Computed values

Formula & Symmetry & Case & Method & Lattice thermal conductivity within one 100 nm grain (a) [W/(m K)] & Lattice thermal conductivity within one 100 nm grain (b) [W/(m K)] & Lattice thermal conductivity within one 100 nm grain (c) [W/(m K)] \\
\hline
gamma-GeSe & P6$_3$mc & at T = 300 K & r²SCAN+rVV10 & 5.5 & 5.5 & 0.39 \\
GaSiS$_3$ & P-31m & at T = 600 K & r²SCAN+rVV10 & 1.9 & 1.9 & 0.57 \\
BaSr2Mn2Si4O14 & C2 & at 300 K & r²SCAN+U & 2.0 & 2.2 & 2.6 \\
ZnIn$_2$Se$_2$S$_2$ & C2 & at T = 300 K & r²SCAN+rVV10 & 3.5 & 3.1 & 3.1 \\